DFT results

Task: estimate the r2SCAN meta-GGA result for MoPt [Pmma].
Answer: transition temperature T_c calculated with μ* set to 0.10 0.80 K and transition temperature T_c calculated with μ* set to 0.16 0.00 K

Task: estimate the r2SCAN meta-GGA result for Pd16S7 [I-43m].
Answer: transition temperature T_c calculated with μ* set to 0.10 2.6 K and transition temperature T_c calculated with μ* set to 0.16 1.1 K